Computed values

| compound | symmetry | system | method | phonon thermal conductivity along the c axis at room temperature from r2SCAN Boltzmann transport calculations [W m⁻¹ K⁻¹] |
|---|---|---|---|---|
| rhombohedral CdZnTeS | R3m, rhombohedral | temperature: 300 | r2SCAN meta-GGA | 8.31 |
| monoclinic Lu₂WO₆ | P2/c, monoclinic | temperature: 300 | r2SCAN meta-GGA | 5.25 |